formula & system & theory & remark & desorption energy of both gaseous products [eV] \\
\hline
zinc-blende ZnS (110) carrying a H$_{2}$S per top Zn, a third of them as dissociated SH and H & etch step *Zn + *SH + HCl(g) + H2O(g) → *Zn-Cl + H2O(g) + H2S(g) (HCl turning SH into H2S, with H2O as the proton's relay), simulation cell with a 1.22 nm² cross-section parallel to the surface & ωB97M-V//r²SCAN+rVV10 & not checked against measurements; includes a rearrangement after desorption; the reference surface relaxed to a lower form & -0.12 \\